NiAuSnSb (P3m1, trigonal), (11-20) facet, 10.3 Å film
functional: MACE-MPA-0 (machine-learned potential)
specific surface energy: 0.66 J m⁻²

Ba2WAlO6 (Fm-3m, cubic), Zn_Al, 1 in 4
functional: DFT (LDA)
remark: doubtful: it includes the strain energy of another functional's geometry
substitution energy: 2.66 eV

Ba2Zn2O2SeTe (P3m1, trigonal), I_Se, 1 in 4
functional: HLE16
remark: doubtful
total magnetic moment per cell: 1.014 Bohr magnetons

Hf2CrSi2 (P4/mbm, tetragonal), W_Cr, 1 in 6
functional: DFT (LDA)
remark: doubtful: it includes the strain energy of another functional's geometry
substitution energy: -0.40 eV

BaMnCO3F2 (P63/m, hexagonal), Cl_O, 1 in 18
functional: DFT-HSE06
c: 10.12 Å
average distance from the dopant site to its nearest neighbor: 2.406 Å
change in average atomic volume: 7.510 %

W3Si5C8 (Pm, monoclinic)
functional: DFT-HSE06
remark: doubtful: the cell's symmetry or starting geometry may have kept it from a lower structure
density of states N(E) averaged over approximately E_F ± 0.4 eV: 0.242 states/eV per atom

Ca5Ge3 (I4/mcm, tetragonal), As_Ge (9-fold site), 1 in 12
functional: DFT (LDA)
remark: doubtful: it includes the strain energy of another functional's geometry
substitution energy: -1.20 eV

Ca2Rh4AlSi3 (C222, orthorhombic)
functional: DFT-r2SCAN
unit-cell edge length a: 5.800 Å
unit-cell parameter b: 5.802 Å
c: 9.998 Å

filled skutterudite Co4SnSb12, neutral Va_Co, 34-atom cell
functional: optB86b-vdW
density of states N(E) averaged over approximately E_F ± 0.4 eV: 0.425 states/eV per atom

NdTlS2 (R-3m, rhombohedral)
functional: DFT-r2SCAN
volume: 27.9 Å3/atom

Ti3Co (Cmcm, orthorhombic)
functional: HSE12s
density of states N(E) averaged over approximately E_F ± 0.4 eV: 0.787 states/eV per atom

In2TaNbO8 (P2)
functional: r2SCAN+rVV10
remark: doubtful: it includes the strain energy of another functional's geometry
ΔH_f: -2.60 eV atom⁻¹